{"compound": "PtRhRu2(110) surface", "space_group": "P4mm, no. 99", "system": "7.6 Å thin film", "method": "WC", "E_vac − E_F [eV]": 5.08}
{"compound": "AsCoNb4", "space_group": "P4/mcc, no. 124", "system": "point defect As_Nb^{0}, 24-atom supercell", "method": "PBEsol", "density of electronic states g(E) within roughly 0.4 eV on either side of the Fermi level [states/eV per atom]": 0.814}
{"compound": "As2Ca6Ni(10-10) surface", "space_group": "P-62m, no. 189", "system": "6.8 Å thin film", "method": "PBEsol+DMFT", "computed electronic band gap [eV]": 0.00}
{"compound": "Pt5Se7STe2", "space_group": "P-1", "system": "close pair", "method": "vdW-DF2", "density of electronic states g(E) within roughly 0.4 eV on either side of the Fermi level [states/eV per atom]": 0.279}
{"compound": "La4O4Sb3", "space_group": "C2, no. 5", "method": "MS-PBEl", "density of electronic states g(E) within roughly 0.4 eV on either side of the Fermi level [states/eV per atom]": 0.170}
{"compound": "C3N5Ta3W5", "space_group": "Pm, no. 6", "system": "point defect V_N^{0} (site 1 of 5), 32-atom supercell", "method": "PBEsol", "density of electronic states g(E) within roughly 0.4 eV on either side of the Fermi level [states/eV per atom]": 0.466}
{"compound": "ordered Cd0.5Zn0.5S(110) surface", "space_group": "I-42d, no. 122", "system": "6.0 Å thin film", "method": "HSE06", "computed direct gap E_g,dir [eV]": 3.083}
{"compound": "LaPdIn4Ga2", "space_group": "P4/mmm", "system": "Cd substituting for In, 1 in 16", "method": "r2SCAN", "density of electronic states g(E) within roughly 0.4 eV on either side of the Fermi level [states/eV per atom]": 0.291}
{"compound": "Ca2O4Si(001) surface", "space_group": "C2/c, no. 15", "system": "8.9 Å thin film", "method": "HSE06", "conduction band minimum below the vacuum level [eV]": 2.08}
{"compound": "AgCdInS3(010) surface", "space_group": "Cm, no. 8", "system": "4.1 Å thin film", "method": "HSE06", "conduction band minimum below the vacuum level [eV]": 3.66}
{"compound": "Al3AuHfNiPtZr2", "space_group": "Imm2, no. 44", "method": "r2SCAN", "mass per unit volume [g/cm3]": 9.537, "mean NN distance [Å]": 2.617, "a-axis lattice constant [Å]": 7.878, "lattice parameter b [Å]": 11.63, "cell parameter along the c axis [Å]": 6.784, "average distance from Pt to its 9 nearest neighbors [Å]": 2.760}
{"compound": "Ag8Pt", "space_group": "I4/mmm, no. 139", "system": "point defect Li_Ag (next to 10 Ag and 2 Pt), on 1 of 24 sublattice sites", "method": "HSE12s", "density of electronic states g(E) within roughly 0.4 eV on either side of the Fermi level [states/eV per atom]": 0.188}
{"compound": "wolframite-type O4ScTa", "method": "PBEsol", "formation energy from the elements [eV/atom]": -3.29}
{"compound": "Fe3Mn2(100) surface", "space_group": "C2/m, no. 12", "system": "11.5 Å thin film", "method": "PBEsol", "magnetic moment [μB/atom]": 1.90}
{"compound": "PtPd9Sn2", "space_group": "P4/mmm", "system": "In substituting for Sn, 1 in 4", "method": "PET-OMat-S (machine-learned potential)", "substitutional energy [eV]": 0.20}
{"compound": "Al7La2Mg", "space_group": "P-4m2, no. 115", "method": "optB88-vdW", "density of electronic states g(E) within roughly 0.4 eV on either side of the Fermi level [states/eV per atom]": 0.440}
{"compound": "InNbO4", "space_group": "P2/c", "system": "Er substituting for Nb, 1 in 4", "method": "SevenNet-0 (machine-learned potential)", "substitutional energy [eV]": 2.41}
{"compound": "BaBe2N2(101) surface", "space_group": "I4/mcm, no. 140", "system": "9.3 Å thin film", "method": "TASK", "remark": "doubtful", "computed direct gap E_g,dir [eV]": 2.831}
{"compound": "KRhTe2", "space_group": "R-3m, no. 166", "system": "point defect O_i^{0}, 28-atom supercell, referenced to the pure elements", "method": "SCAN", "remark": "doubtful: it includes the strain energy of another functional's geometry", "E_form [eV]": -2.10}
{"compound": "CoCu2Pt9", "space_group": "P4/mmm, no. 123", "system": "point defect V_Pt^{0} (site 4 of 4), 48-atom supercell, referenced to the pure elements", "method": "GAM", "remark": "doubtful: it includes the strain energy of another functional's geometry", "E_form [eV]": 1.61}
{"compound": "MoPd6In", "space_group": "P4/mmm", "system": "Sn substituting for In, 1 in 4", "method": "r2SCAN", "density of electronic states g(E) within roughly 0.4 eV on either side of the Fermi level [states/eV per atom]": 0.547, "spin polarization P close to the Fermi level [%]": 39.87, "net spin magnetization integrated over the cell [μ_B]": 5.038, "largest atomic spin magnetic moment [μ_B]": 1.141}
{"compound": "ordered Ga0.5Al0.5P0.25As0.75", "space_group": "Cm, no. 8", "method": "r2SCAN", "a-axis lattice constant [Å]": 11.23, "lattice parameter b [Å]": 7.951, "cell parameter along the c axis [Å]": 9.733}
{"compound": "Sr3Ir2Ga4", "space_group": "C2/m", "system": "(010) surface, 6.7 Å film", "method": "vdW-DF", "remark": "doubtful: it includes the strain energy of another functional's geometry", "surface energy per unit area [J m⁻²]": 0.88}
{"compound": "O6Pt2Sn", "space_group": "C2/m, no. 12", "system": "2D sheet, 1 layer thick", "method": "rVV10", "computed direct gap E_g,dir [eV]": 1.952}
{"compound": "infinite-layer CuO2Sr", "space_group": "P4/mmm, no. 123", "system": "point defect F_O, on 1 of 16 sublattice sites", "method": "r2SCAN", "a-axis lattice constant [Å]": 3.931, "cell parameter along the c axis [Å]": 3.433, "average distance from the dopant site to its 2 nearest neighbors [Å]": 2.079, "ΔV_atom/V_atom [%]": 0.819}
{"compound": "Ca2Ga2Sr(100) surface", "space_group": "I4/mmm, no. 139", "system": "12.1 Å thin film", "method": "HSEsol", "computed electronic band gap [eV]": 0.00}
{"compound": "S4O15I2", "space_group": "P1", "system": "Se substituting for I (site 1 of 2), 16.7% Se", "method": "r2SCAN+rVV10", "net spin magnetization integrated over the cell [μ_B]": 1}
{"compound": "Au3Ti2(100) surface", "space_group": "P4/nmm, no. 129", "system": "10.1 Å thin film", "method": "PBEsol", "magnetic moment [μB/atom]": 0.11}
{"compound": "Si", "system": "point defect Ir_Si, on 1 of 54 sublattice sites", "method": "HSE06", "largest atomic spin magnetic moment [μ_B]": 0.011}
{"compound": "NiPt3Ta(001) surface", "space_group": "C2/c, no. 15", "system": "4.4 Å thin film", "method": "PBEsol", "E_vac − E_F [eV]": 5.24}
{"compound": "GeNb2Ru3Si2Ta", "space_group": "Amm2, no. 38", "method": "PET-MAD-S 1.6 (machine-learned potential)", "formation energy from the elements [eV/atom]": -0.59}
{"compound": "GaHgSbTe(11-20) surface", "space_group": "R3m, no. 160", "system": "8.9 Å thin film", "method": "PET-OMAD-S (machine-learned potential)", "surface energy per unit area [J m⁻²]": 0.29}